According to PBE, MoWSi4 [Cmmm] (remark: doubtful: it includes the strain energy of another functional's geometry) has an alloy formation enthalpy from the I4/mmm parent compounds WSi2 and MoSi2 of -1.606 meV/atom.